First-principles data

BaNiP4Pd (space group I-4m2, no. 119) by LDA (remark: doubtful) -> DOS near EF (about ±0.4 eV) 0.352 states/eV per atom
C15 Bi2Rb by r²SCAN (remark: doubtful: the k-mesh, or the interpolation on it, may be too coarse) -> DOS near EF (about ±0.4 eV) 0.331 states/eV per atom
Fe3La2 (space group P-3m1, no. 164), Ru-for-Fe substitution (Ru_Fe) (6-fold site), 1 in 18 by GGA-PBEsol -> DOS near EF (about ±0.4 eV) 1.249 states/eV per atom, spin polarisation in the vicinity of the Fermi level -0.47 %, total spin magnetic moment of the cell 22.23 μ_B, highest spin moment of any atom 1.705 μ_B
LaCuCoP2 (space group I-4m2), Lu substituting for La, 1 in 5 by v2-sregTM -> DOS near EF (about ±0.4 eV) 0.493 states/eV per atom
CuInPdTi (space group F-43m, no. 216) by HSE06 -> DOS near EF (about ±0.4 eV) 0.374 states/eV per atom
IrPtSr6 (space group P-31c, no. 163), neutral Sr vacancy (V_Sr), 32-atom cell by SCAN+rVV10 -> DOS near EF (about ±0.4 eV) 0.582 states/eV per atom
IrScTi (space group P31m, no. 157), Mn-for-Ti substitution (Mn_Ti), 1 in 9 by HSE12s -> DOS near EF (about ±0.4 eV) 0.705 states/eV per atom, spin polarisation in the vicinity of the Fermi level -1.95 %, total spin magnetic moment of the cell 0.538 μ_B, highest spin moment of any atom 4.481 μ_B
Al4Ga3Sr (space group P4/mmm, no. 123) by r²SCAN-L -> DOS near EF (about ±0.4 eV) 0.262 states/eV per atom
La6PtSe5 (space group C2/m, no. 12) by HSE06 -> DOS near EF (about ±0.4 eV) 0.462 states/eV per atom
AgHfMgZn (space group F-43m, no. 216) by GGA-PBEsol (remark: doubtful) -> DOS near EF (about ±0.4 eV) 0.379 states/eV per atom
MoTe8TiW2 (space group P3m1, no. 156), Bi-for-Te substitution (Bi_Te) (site 8 of 8), 1 in 24 by r²SCAN -> DOS near EF (about ±0.4 eV) 0.328 states/eV per atom
V7Cr (space group I4/mmm), Ni substituting for Cr, 1 in 4 by optPBE-vdW -> DOS near EF (about ±0.4 eV) 1.417 states/eV per atom
Co7Nb3Ti3 (space group R3m, no. 160), neutral Co antisite on the Ti site (Co_Ti) (site 2 of 3), 52-atom cell by r²SCAN+rVV10 (remark: doubtful) -> DOS near EF (about ±0.4 eV) 1.015 states/eV per atom, spin polarisation in the vicinity of the Fermi level -19.57 %, total spin magnetic moment of the cell 31.75 μ_B, highest spin moment of any atom 1.807 μ_B
C2SSbZr4 (space group P-6m2, no. 187) by mBEEF -> DOS near EF (about ±0.4 eV) 0.370 states/eV per atom
L12 TiIr3 (space group Pm-3m), Y substituting for Ti, 1 in 8 by LDA -> DOS near EF (about ±0.4 eV) 0.795 states/eV per atom
Al9Ca2La (space group C2/m, no. 12) by GAM -> DOS near EF (about ±0.4 eV) 0.466 states/eV per atom
Sc3FeC3 (space group Cmcm), neutral Sc vacancy (site 1 of 2), 28-atom cell by GGA-PBEsol -> DOS near EF (about ±0.4 eV) 0.562 states/eV per atom
WCr2 (space group Fd-3m) by BLYP -> DOS near EF (about ±0.4 eV) 1.315 states/eV per atom
CoDyIn5 (space group P4/mmm, no. 123), Cd-for-In substitution (Cd_In) (12-fold site), 1 in 20 by GGA-PBEsol -> DOS near EF (about ±0.4 eV) 1.025 states/eV per atom, spin polarisation in the vicinity of the Fermi level -58.68 %, highest spin moment of any atom 4.667 μ_B
YPdAl5 (space group P4/mmm), neutral Al vacancy (12-fold site), 28-atom cell by mBEEF -> DOS near EF (about ±0.4 eV) 0.273 states/eV per atom
Mg2HfIn (space group P4/mmm), Zr substituting for Hf, 1 in 8 by BEEF-vdW -> DOS near EF (about ±0.4 eV) 0.469 states/eV per atom
Ti4Co7Ge6 (space group Im-3m), neutral O interstitial, 34-atom cell by PBEsol+U (remark: doubtful: the average over energy may be far from the value at the Fermi level itself, and can even change the other way) -> DOS near EF (about ±0.4 eV) 0.657 states/eV per atom
CuMg15Si8 (space group Cm, no. 8) by LDA -> DOS near EF (about ±0.4 eV) 0.258 states/eV per atom
Al3Ca2MgPt4 (space group P-4m2, no. 115), Pb-for-Mg substitution (Pb_Mg), 1 in 4 by r²SCAN+SOC -> DOS near EF (about ±0.4 eV) 0.431 states/eV per atom